lead tin selenide Pb3Sn2Se5 (space group Immm, No. 71) by r2SCAN -> mean atomic volume 28.6 A^3/atom
intermetallic Ga8Al3 (space group C2/m, No. 12) by PBEsol -> mean atomic volume 17.2 A^3/atom